First-principles data

When SiH2I2 on Si-terminated TaSi2(10-12) with 9.2 Cl atoms per nm² preadsorbed (1.53 nm² cell) is calculated with rev-vdW-DF2 (remark: the surface itself rearranges; the layer rearranges into a lower form than its reference; it may split as it lands; may include a further rebuilding of the surface; the layer is metastable), the adsorbate net charge from Bader charge analysis is 0.04 e, the work function shift upon adsorption is 0.03 eV and the highest harmonic vibrational frequency of the adsorbate is 2207 cm^-1. We ran rev-vdW-DF2 on the reaction Pt(MeCp)(CH3)3* + O* → Pt(CH3)3* + cyclo[C(CH3)(O)CHCHCHCH]* on Pt(111) (remark: this method missed its lab check; only an estimate, as no saddle converged) and found that its Ea relative to separately adsorbed reactants is 0.76 eV.